Calculated properties

When the gas-phase reaction Sc(SiH3)3 → Sc(SiH3)2 + SiH3 is calculated with r²SCAN-D4//PBE0-D3(BJ) (remark: not checked against measurements), the bond dissociation enthalpy at 298 K is 203.9 kJ/mol.

We ran PBE0-D3(BJ) on the gas-phase reaction Ag(guan) → Ag + guan (guan: N,N'-diisopropyl-2-dimethylamidoguanidinato) (remark: not checked against measurements) and found that its bond dissociation enthalpy at 298 K is 173.7 kJ/mol and its reaction entropy at 298 K and 1 bar is 132 J/(mol K).

When the gas-phase reaction CrO2(NMe2)2 → CrO2(NMe2) + NMe2 is calculated with ωB97M-V//PBE0-D3(BJ) (remark: not checked against measurements; unsure, as CCSD(T) disagrees), the bond dissociation enthalpy at 298 K is 205.7 kJ/mol, the Gibbs energy of reaction at 298 K and 1 bar is 147 kJ/mol, the Gibbs energy of reaction at 500 K and 1 bar is 106 kJ/mol and the Gibbs energy of reaction at 700 K and 1 bar is 66 kJ/mol.

We ran ωB97M(2)//PBE0-D3(BJ) on the gas-phase reaction MgCp(OSiMe3) → MgCp + OSiMe3 (remark: not checked against measurements) and found that its bond dissociation enthalpy at 298 K is 476.7 kJ/mol.

We ran PBE0-D3(BJ) on the gas-phase reaction PMe2(SMe) → PMe2 + SMe (remark: not checked against measurements) and found that its bond dissociation enthalpy at 298 K is 274.0 kJ/mol and its reaction entropy at 298 K and 1 bar is 164 J/(mol K).

When the gas-phase reaction SbCl2(OMe) → SbCl2 + OMe is calculated with ωB97M(2)//PBE0-D3(BJ) (remark: not checked against measurements), the bond dissociation enthalpy at 298 K is 311.5 kJ/mol.

We ran ωB97M-V//PBE0-D3(BJ) on the gas-phase reaction MoCl5Br → MoCl5 + Br (remark: unsure, as CCSD(T) disagrees) and found that its bond dissociation enthalpy at 298 K is 17.5 kJ/mol, its Gibbs energy of reaction at 298 K and 1 bar is -24 kJ/mol, its Gibbs energy of reaction at 500 K and 1 bar is -53 kJ/mol and its Gibbs energy of reaction at 700 K and 1 bar is -82 kJ/mol.

When the gas-phase reaction InCl2Br → InClBr + Cl is calculated with CCSD(T)//PBE0-D3(BJ) (remark: not checked against measurements), the bond dissociation enthalpy at 298 K is 352.0 kJ/mol.

When the gas-phase reaction TaCl2(OH)3 → TaCl2(OH)2 + OH is calculated with r²SCAN-D4//PBE0-D3(BJ) (remark: not checked against measurements), the bond dissociation enthalpy at 298 K is 452.7 kJ/mol.

When the gas-phase reaction SnH3(OMe) → SnH3 + OMe is calculated with ωB97M-V//PBE0-D3(BJ) (remark: not checked against measurements), the bond dissociation enthalpy at 298 K is 314.4 kJ/mol, the Gibbs energy of reaction at 298 K and 1 bar is 269 kJ/mol, the Gibbs energy of reaction at 500 K and 1 bar is 238 kJ/mol and the Gibbs energy of reaction at 700 K and 1 bar is 207 kJ/mol.

When the gas-phase reaction Ga(OMe)3 → Ga(OMe)2 + OMe is calculated with ωB97M(2)//PBE0-D3(BJ) (remark: not checked against measurements), the bond dissociation enthalpy at 298 K is 366.7 kJ/mol.

When the gas-phase reaction SiMe3(NH2) → SiMe2(NH2) + Me is calculated with PBE0-D3(BJ), the bond dissociation enthalpy at 298 K is 367.3 kJ/mol and the reaction entropy at 298 K and 1 bar is 161 J/(mol K).

We ran PBE0-D3(BJ) on the gas-phase reaction Co(CO)2(NO)(N2) → Co(CO)2(NO) + N2 (remark: this method missed its lab check; the functionals disagree widely) and found that its bond dissociation enthalpy at 298 K is 57.8 kJ/mol and its reaction entropy at 298 K and 1 bar is 143 J/(mol K).

We ran PBE0-D3(BJ) on the gas-phase reaction Mo(OMe)6 → Mo(OMe)5 + OMe (remark: not checked against measurements) and found that its bond dissociation enthalpy at 298 K is 206.9 kJ/mol and its reaction entropy at 298 K and 1 bar is 205 J/(mol K).

When the gas-phase reaction TiBr4 → TiBr3 + Br is calculated with ωB97M(2)//PBE0-D3(BJ), the bond dissociation enthalpy at 298 K is 322.6 kJ/mol.

When the gas-phase reaction InCl3(PH3) → InCl3 + PH3 is calculated with ωB97M(2)//PBE0-D3(BJ) (remark: this method missed its lab check), the bond dissociation enthalpy at 298 K is 68.2 kJ/mol.

When the gas-phase reaction GeCl4(NMe3) → GeCl4 + NMe3 is calculated with r²SCAN-D4//PBE0-D3(BJ) (remark: not checked against measurements), the bond dissociation enthalpy at 298 K is 22.5 kJ/mol.

When the gas-phase reaction BiCl2(NMe2) → BiCl2 + NMe2 is calculated with PBE0-D3(BJ) (remark: not checked against measurements), the bond dissociation enthalpy at 298 K is 178.5 kJ/mol and the reaction entropy at 298 K and 1 bar is 179 J/(mol K).

We ran ωB97M(2)//PBE0-D3(BJ) on the gas-phase reaction SiCl(OH)3 → Si(OH)3 + Cl and found that its bond dissociation enthalpy at 298 K is 495.7 kJ/mol.

We ran ωB97M-V//PBE0-D3(BJ) on the gas-phase reaction NbCl4(NEt2) → NbCl4 + NEt2 (remark: not checked against measurements; unsure, as CCSD(T) disagrees) and found that its bond dissociation enthalpy at 298 K is 232.9 kJ/mol, its Gibbs energy of reaction at 298 K and 1 bar is 173 kJ/mol, its Gibbs energy of reaction at 500 K and 1 bar is 133 kJ/mol and its Gibbs energy of reaction at 700 K and 1 bar is 93 kJ/mol.

We ran ωB97M(2)//PBE0-D3(BJ) on the gas-phase reaction BH3(py) → BH3 + pyridine (py: pyridine) (remark: this method missed its lab check) and found that its bond dissociation enthalpy at 298 K is 138.4 kJ/mol.

We ran ωB97M-V//PBE0-D3(BJ) on the gas-phase reaction HfF4(NH2Me) → HfF4 + MeNH2 (remark: not checked against measurements) and found that its bond dissociation enthalpy at 298 K is 111.1 kJ/mol, its Gibbs energy of reaction at 298 K and 1 bar is 68 kJ/mol, its Gibbs energy of reaction at 500 K and 1 bar is 38 kJ/mol and its Gibbs energy of reaction at 700 K and 1 bar is 8 kJ/mol.

When the gas-phase reaction Zr(NMe2)3(OAc) → Zr(NMe2)3 + OAc is calculated with ωB97M-V//PBE0-D3(BJ) (remark: not checked against measurements; the functionals disagree widely), the bond dissociation enthalpy at 298 K is 556.6 kJ/mol, the Gibbs energy of reaction at 298 K and 1 bar is 502 kJ/mol, the Gibbs energy of reaction at 500 K and 1 bar is 462 kJ/mol and the Gibbs energy of reaction at 700 K and 1 bar is 423 kJ/mol.

We ran r²SCAN-D4//PBE0-D3(BJ) on the gas-phase reaction Si(allyl)Cl3 → SiCl3 + allyl (remark: not checked against measurements) and found that its bond dissociation enthalpy at 298 K is 282.4 kJ/mol.